Calculated properties

Within PET-MAD-S 1.6 (machine-learned potential), neutral antisite antimony on the germanium sublattice (Sb_Ge) in orthorhombic Zr5Ge2Sb [Fmmm] (32-atom cell, from the pure elements) is found to have an E_form of 0.5 eV. A neutral selenium monovacancy (V_Se) in monoclinic Pb7SnS4Se4 [P2/m] (32-atom cell, from the pure elements) was studied in PET-MAD-S 1.6 (machine-learned potential), where its E_form equals 2.6 eV. Within HSE06, a neutral zirconium monovacancy (V_Zr) in tetragonal Zr4AuGa [P4/mcc] (24-atom cell, from the pure elements) (remark: doubtful: it includes the strain energy of another functional's geometry) is found to have an E_form of 2.9 eV. A neutral Hg vacancy in Cs2SnHg2Te4 [P-1] (36-atom cell, from the pure elements) was studied in SevenNet-l3i5 (machine-learned potential), where its E_form equals -0.1 eV. A neutral Ga vacancy (next to 6 Fe, 7 Ga and 1 Zr) in ZrFe5Ga7 [C2] (26-atom cell, from the pure elements) was studied in HSE06 (remark: doubtful: it includes the strain energy of another functional's geometry), where its E_form equals 2.0 eV. Within r2SCAN, a neutral Se vacancy (site 3 of 3) in Hf2Sn2S5Se3 [Pm] (24-atom cell, from the pure elements) (remark: doubtful: it includes the strain energy of another functional's geometry) is found to have an E_form of 3.9 eV. A neutral hydrogen monovacancy (V_H) in orthorhombic NaHF2 [Pnnm] (32-atom cell, from the pure elements) was studied in r2SCAN, where its E_form equals 3.8 eV. A neutral C interstitial in HfZrCS [P-3m1] (32-atom cell, from the pure elements) was studied in SevenNet-l3i5 (machine-learned potential), where its E_form equals 2.2 eV. Within HSE06, a neutral Sr vacancy in SrSc2O4 [Fd-3m] (56-atom cell, from the pure elements) (remark: doubtful: it includes the strain energy of another functional's geometry) is found to have an E_form of 10.0 eV. Within PBEsol, neutral antisite niobium on the zinc sublattice (Nb_Zn) (site 2 of 3) in tetragonal Hf4NbZn5 [P4/mmm] (40-atom cell, from the pure elements) is found to have an E_form of 0.0 eV. Neutral antisite indium on the aluminum sublattice (In_Al) in trigonal Sc3InAl2N6 [P-3m1] (48-atom cell, from the pure elements) was studied in vdW-DF-cx (remark: doubtful: it includes the strain energy of another functional's geometry), where its E_form equals 3.5 eV. Within r²SCAN+D3(BJ)+SOC, neutral antisite tungsten on the tantalum sublattice (W_Ta) in trigonal TaW4Mo [P-3m1] (36-atom cell, from the pure elements) (remark: doubtful: it includes the strain energy of another functional's geometry) is found to have an E_form of 0.4 eV. Within r²SCAN+D3(BJ), a neutral zirconium monovacancy (V_Zr) (13-fold site) in tetragonal Zr4PdAg [P4/mmm] (24-atom cell, from the pure elements) is found to have an E_form of 3.3 eV. Within r²SCAN+SOC, neutral antisite silver on the tin sublattice (Ag_Sn) (site 2 of 3) in tetragonal La2AgAu3Sn4 [P-4m2] (30-atom cell, from the pure elements) (remark: doubtful: it includes the strain energy of another functional's geometry) is found to have an E_form of 0.1 eV. Neutral interstitial selenium (Se_i) in trigonal Sb2Se [P-3m1] (36-atom cell, Se-rich) was studied in HSE06+D3(BJ) (remark: doubtful: it includes the strain energy of another functional's geometry), where its E_form equals 0.9 eV. Neutral antisite antimony on the tellurium sublattice (Sb_Te) (site 2 of 3) in triclinic Sc5SbTe5 [P-1] (33-atom cell, from the pure elements) was studied in PBEsol, where its E_form equals 0.7 eV. Within SevenNet-l3i5 (machine-learned potential), a neutral cobalt monovacancy (V_Co) (site 2 of 4) in rhombohedral Sc3ZrCo8 [R3m] (36-atom cell, from the pure elements) is found to have an E_form of 1.6 eV. A neutral Ne interstitial in LiBaAlF6 [P312] (27-atom cell, from the pure elements) was studied in SevenNet-l3i5+D3(BJ) (machine-learned potential), where its E_form equals 0.7 eV. Within OFR2, neutral antisite platinum on the ruthenium sublattice (Pt_Ru) in orthorhombic Ti2RuPt5 [Pbam] (32-atom cell, from the pure elements) (remark: doubtful: it includes the strain energy of another functional's geometry) is found to have an E_form of -0.6 eV. Neutral interstitial copper (Cu_i) in orthorhombic Sc3Cu2Ga9 [Immm] (42-atom cell, from the pure elements) was studied in r2SCAN, where its E_form equals 1.3 eV. Neutral antisite magnesium on the niobium sublattice (Mg_Nb) in tetragonal MgNbPd6 [P4/mmm] (32-atom cell, from the pure elements) was studied in PBEsol, where its E_form equals 0.5 eV. Neutral antisite nickel on the palladium sublattice (Ni_Pd) in cubic PdNi7 [Fm-3m] (32-atom cell, Ni-rich) was studied in LDA (remark: doubtful: it includes the strain energy of another functional's geometry), where its E_form equals 0.6 eV. Within SevenNet-l3i5+D3(BJ) (machine-learned potential), a neutral As-on-S antisite (6-fold site) in Bi4As2S3 [P-3m1] (36-atom cell, from the pure elements) is found to have an E_form of 0.9 eV. Within HSE06, neutral antisite germanium on the carbon sublattice (Ge_C) (site 2 of 3) in trigonal Ge4Si5C3 [P3m1] (36-atom cell, from the pure elements) (remark: doubtful: it includes the strain energy of another functional's geometry) is found to have an E_form of -1.3 eV. Within r2SCAN, neutral antisite hafnium on the titanium sublattice (Hf_Ti) in triclinic Hf5ZrTi2N4 [P1] (36-atom cell, from the pure elements) is found to have an E_form of 0.2 eV. Within PBEsol, neutral antisite gold on the zirconium sublattice (Au_Zr) in trigonal Zr3Pt2AuAl3 [P31m] (54-atom cell, from the pure elements) is found to have an E_form of 1.5 eV. A neutral platinum monovacancy (V_Pt) (site 1 of 2) in monoclinic HfTiPt2Se8 [P2/m] (24-atom cell, from the pure elements) was studied in r²SCAN+D3(BJ), where its E_form equals 3.8 eV. Neutral antisite zinc on the scandium sublattice (Zn_Sc) (next to 3 Sc, 1 Y and 12 Zn) in trigonal YSc3Zn8 [P3m1] (36-atom cell, from the pure elements) was studied in r2SCAN, where its E_form equals 0.7 eV. A neutral Si interstitial in Sr2Zn3Ga4Si [P-4m2] (30-atom cell, from the pure elements) was studied in PBEsol, where its E_form equals 2.2 eV. Within PBEsol, a neutral bromine monovacancy (V_Br) (6-fold site) in orthorhombic Rb2GeClBr3 [Immm] (35-atom cell, from the pure elements) is found to have an E_form of 2.9 eV. Within BEEF-vdW, a neutral Cu vacancy (next to 3 Al and 9 Cu) in NiCu2Al [Cm] (36-atom cell, from the pure elements) (remark: doubtful: it includes the strain energy of another functional's geometry) is found to have an E_form of 0.9 eV. A neutral interstitial phosphorus atom (P_i) in orthorhombic ZrNiSi [Pnma] (24-atom cell, from the pure elements) was studied in r²SCAN+SOC, where its E_form equals 1.4 eV.